{"compound": "CuN3 (cuprous azide)", "space_group": "I41/a, tetragonal", "method": "HSEsol", "remark": "of the electrons alone, at long wavelengths", "refraction index": 1.95, "refractive index anisotropy (Δn)": 0.887}
{"compound": "B2 iron monoaluminide", "method": "LDA", "a-axis length [Å]": 2.816, "observed": "a = 2.91 Å (B2)"}
{"compound": "CoP2", "space_group": "P21/c", "method": "RPBE", "E_form [eV atom⁻¹]": -0.5}
{"compound": "jalpaite Ag3CuS2", "method": "GGA-PBEsol", "a-axis length [Å]": 8.168, "unit cell dimension c [Å]": 12.303, "observed": "a = 8.633, c = 11.743 Å (jalpaite)"}
{"compound": "tetragonal pentavanadium trisilicide", "method": "AM05", "a-axis length [Å]": 9.302, "unit cell dimension c [Å]": 4.669, "observed": "a = 9.428, c = 4.75 Å (T1, tetragonal)"}
{"compound": "CeAl2", "space_group": "Fd-3m", "method": "LDA", "magnetic moment [Bohr magnetons per atom]": 0.2}
{"compound": "CaWO4 (calcium wolframate)", "space_group": "I41/a, tetragonal", "method": "r²SCAN", "remark": "the highest of several in any direction", "zone-centre longitudinal optic mode frequency [cm^-1]": 903}
{"compound": "Li2Mo2O5(SeO3)2", "space_group": "Pmn21, orthorhombic", "method": "HSE06+D3", "calculated minimum direct band gap [eV]": 3.84}